{"compound": "LiNbO2", "space_group": "P63/mmc", "system": "Ca substituting for Nb, 1 in 8", "method": "r²SCAN", "substitution energy [eV]": 2.02}
{"compound": "Ga6Al2N5P3", "space_group": "Cm, monoclinic", "system": "substitutional As impurity at the P site (AsP) (site 3 of 3), 1 out of 6", "method": "r²SCAN", "substitution energy [eV]": 0.75}
{"compound": "Te", "space_group": "Pm-3m, cubic", "system": "substitutional Se (SeTe), 1 out of 64", "method": "rMS-RPBEl", "remark": "doubtful: it includes the strain energy of another functional's geometry", "substitution energy [eV]": 0.38}
{"compound": "Mo-Pt-Pd compound MoPt6Pd", "space_group": "P4/mmm, tetragonal", "system": "substitutional Ga impurity at the Pt site (GaPt) (next to 4 Pd and 8 Pt), 1 out of 24", "method": "vdW-DF3-opt1", "substitution energy [eV]": -1.12}